| compound | case | functional | remark | cut-off frequency below which phonon modes account for 50% of the lattice heat conduction [THz] | MFP at the 50% point of the phonon thermal conductivity accumulation function [nm] |
|---|---|---|---|---|---|
| 4H-silicon carbide | Sn substitutional on C (SnC), 4H structure, h site of the C sublattice, 1e20 uncharged defects per cm³, single-mode RTA at 300 K | PBEsol (partly with r2SCAN force constants) + T-matrix and Boltzmann transport | the same calculation in r2SCAN missed its lab check; from a small supercell, whose images affect the defect strongly | 2.6 | 400 |